{"compound": "β-Fe₂O₃", "measured": "Fe2O3 (γ, Fd-3m): saturation moment per atom 0.49 μB (approximate)", "method": "DFT (PBEsol)", "remark": "doubtful", "magnetization M [μB per atom]": 0.84}
{"compound": "Mn₃NP", "space_group": "Cmcm, #63", "system": "spins alternating (100) planes", "method": "r2SCAN+rVV10", "magnetization M [μB per atom]": 0.00}
{"compound": "BaCaMn₈As₄", "space_group": "P2/m, #10", "method": "r2SCAN meta-GGA", "remark": "doubtful: the cells may be in different spin or electronic states, so their differences needn't come from the stated change", "magnetization M [μB per atom]": 2.36}
{"compound": "VNi2Te6", "space_group": "C2/m", "system": "at 6 GPa", "method": "r2SCAN+D3(BJ)", "magnetization M [μB per atom]": 0.22}